Simulation summary

[PBEsol] ordered Hf₀.₅Ti₀.₅SiO₄ (I4̄): formation energy = -3.06 eV per atom
[r2SCAN+D3(BJ)] ZrVCSi (R3m) (remark: doubtful: it includes the strain energy of another functional's geometry): formation energy = -0.54 eV per atom
[SevenNet-0 (machine-learned potential)] Sn5Cd3O8 (Cm) (remark: doubtful: it includes the strain energy of another functional's geometry): formation energy = -1.12 eV per atom
[PBE+D3(BJ)] NbSnS₃Se (P3m1): formation energy = -0.72 eV per atom
[SevenNet-l3i5 (machine-learned potential)] SrSiCO (P3m1): formation energy = 0.01 eV per atom
[PBEsol] Y5Bi3 (P63/mcm): formation energy = -0.83 eV per atom
[PBE] Ni4Nb4Ge7 (I4/mmm): formation energy = -0.37 eV per atom
[LDA] HfSnGe₂O₈ (Cmm2) (remark: doubtful: it includes the strain energy of another functional's geometry): formation energy = -2.38 eV per atom
[PBE] ScAlN2 (P3m1): formation energy = -1.44 eV per atom
[WC] TiNbMoSi₆ (P2) (remark: doubtful: it includes the strain energy of another functional's geometry): formation energy = -0.60 eV per atom
[PBE] ordered Mg₀.₅Cd₀.₅WO₃ (R3): formation energy = -1.71 eV per atom
[RPBE] CoPd (R3̄m) (remark: doubtful: it includes the strain energy of another functional's geometry): formation energy = 0.09 eV per atom
[PW91] TaInO₂ (P6̄m2): formation energy = -1.92 eV per atom
[r2SCAN+D3(BJ)] ordered WReS₀.₅Se₃.₅ (P3m1): formation energy = -0.41 eV per atom
[PBE+U] RbMn₇O₁₂ (Im3̄): formation energy = -1.90 eV per atom
[TPSS] ordered Sn₀.₀₆₂₅Ge₀.₀₆₂₅Si₀.₈₇₅ (P4̄m2) (remark: doubtful: it includes the strain energy of another functional's geometry): formation energy = 0.05 eV per atom
[revPBE+D3(BJ)] Zn₄SiS₆ (Cc) (remark: doubtful: it includes the strain energy of another functional's geometry): formation energy = -0.84 eV per atom
[PET-OMAD-S+D3(BJ) (machine-learned potential)] YScAlN₃ (P3m1): formation energy = -1.77 eV per atom
[MS2] IrSe₂ (P3̄m1) (remark: doubtful: it includes the strain energy of another functional's geometry): formation energy = -0.21 eV per atom
[PET-OMAD-S (machine-learned potential)] MoReS₂Te₂ (P3m1) (remark: doubtful: it includes the strain energy of another functional's geometry): formation energy = -0.30 eV per atom
[PBE] ordered Ga₀.₇₅In₀.₂₅N (I4/mmm) (remark: doubtful: it includes the strain energy of another functional's geometry): formation energy = -0.01 eV per atom
[PBE+U] KNaMnO₂ (Cccm): formation energy = -1.69 eV per atom
[r2SCAN] ordered Ga₀.₅Al₀.₅As₀.₅Sb₀.₅ (R3m) (remark: doubtful: it includes the strain energy of another functional's geometry): formation energy = -0.38 eV per atom
[PBE] Mo3Ni3B (Fd-3m): formation energy = -0.06 eV per atom
[PBE] Fe₈Ni₁₅C₆ (Fm3̄m): formation energy = 0.10 eV per atom
[revTPSS] Hf₂MoNbO₈ (Amm2) (remark: doubtful: it includes the strain energy of another functional's geometry): formation energy = -2.75 eV per atom
[PBE] GaAl₆P₇ (R3m): formation energy = -0.60 eV per atom
[LDA] PdPtSbSn (P3m1) (remark: doubtful: it includes the strain energy of another functional's geometry): formation energy = -0.52 eV per atom
[SevenNet-l3i5 (machine-learned potential)] CuInHfTiO₆ (R3): formation energy = -2.31 eV per atom
[PBEsol] ZrIn₃N₄ (Pm3̄m): formation energy = -0.21 eV per atom
[PET-OMat-S (machine-learned potential)] InGaSe2 (I222): formation energy = -0.44 eV per atom
[PBE] RbAu3S2 (C2/m): formation energy = -0.33 eV per atom